{"compound": "Ni_Sc substitutional defect at the coincidence interface between Al3Sc(111) and O-terminated SiO2(0001) (α-quartz)", "system": "most stable site, one solute atom per 0.87 nm², matched at 3:4 surface cells, rotated by 30°, SiO2 strained by 1.7% and 1.7%", "method": "r²SCAN", "remark": "an idealized interface, with no sites tried inside the SiO2; the partner has distorted; a lower structure may exist", "smallest Ni-Al spacing around the Ni solute [Å]": 2.32, "Bader charge of solute Ni [e]": -3.65, "Ni solute Voronoi volume [Å3]": 13.7}